Task: estimate the PBE+D3(BJ) result for Bi₂Sb₂Se₃TeS₂ (Pm).
Answer: formation energy -0.3 eV per atom

Q: What does PBE+D3(BJ) give for an atomically thin sheet of manganese bismuth indium telluride (MnBiInTe₄) (R3m) (2-layer slab)?
A: The magnetic moment is 0.7 μB per atom.

Task: estimate the HSEsol result for a (10-10) thin film of tantalum niobium nitride (TaNb₂N₃) (approximately 7 Å in thickness, {11-20}-oriented in the parent hexagonal frame, arsenic in place of the outermost nitrogen) (remark: doubtful: this k-mesh is coarse for a metal).
Answer: work function 4.3 eV

Q: What does GGA-PBE give for a neutral Ta monovacancy (VTa) (site 1 of 2) in magnesium hafnium tantalum oxide (MgHfTa₂O₈) (C2) (24 atoms per supercell)?
A: The net spin moment of the cell is 5 μB.

Q: What does MACE-MPA-0 (machine-learned potential) give for the (110) face of B1 cadmium monoxide (film thickness 9.9 Å)?
A: The surface energy is 1.1 J/m².
As measured, CdO (Fm-3m) has a mean surface energy of 0.5 J/m² (rough surface enthalpy from heat of dissolution of powder, heat of solution calorimetry).

Task: estimate the MEAM (force field) result for the Pd-Ni compound PdNi₂ (P-3m1).
Answer: volume 12 Å³ per atom

Task: estimate the GGA-PBEsol result for a neutral Si monovacancy (VSi) (site 1 of 2) in tantalum titanium silicide (TaTi₃Si₄) (Pmmm) (32 atoms per supercell).
Answer: density of states within about 0.4 eV of the Fermi level 0.650 states/eV per atom

Task: estimate the GGA-PBEsol result for K3NbSe4 (R3c).
Answer: electron effective mass 1.03 electron masses

Task: estimate the HSE06@PBE result for a neutral Hg-on-Cd antisite (site 2 of 2) in Cd2HgZnS4 (P3m1) (32-atom cell).
Answer: calculated widest gap near the Fermi level 1.471 eV and calculated gap between filled and empty levels 1.471 eV

Task: estimate the PET-OMat-S+D3(BJ) (machine-learned potential) result for In₂GaAs₂Sb (Imm2).
Answer: volume 29 Å³ per atom

Task: estimate the DFT-LDA result for DyAl2 (Fd-3m) (remark: doubtful).
Answer: density of states within about 0.4 eV of the Fermi level 1.751 states/eV per atom and spin polarisation near the Fermi level -73.17 %

Q: What does PET-MAD-S 1.6 (machine-learned potential) give for La4N3HF2 (Pm)?
A: The formation energy is -2.3 eV per atom.

Task: estimate the GGA-PBE result for cubic perovskite barium hafnium sulfide.
Answer: lattice constant a 5.011 Å

Q: What does TPSS give for substitutional N on the O site (N_{O}) (site 3 of 6) in tantalum vanadium oxide (TaVO₅) (Pmm2) (doped with 5% nitrogen)?
A: The calculated gap between filled and empty levels is 0.000 eV.

Q: What does GGA-PBE give for the (11-20) face of CSi₃ (R3m) (film thickness 8.5 Å)?
A: The density of states within about 0.2 eV of the Fermi level is 0.285 states/eV per atom.

Task: estimate the GGA-PBE result for PbGeCl₆ (P312).
Answer: calculated band gap 2.0 eV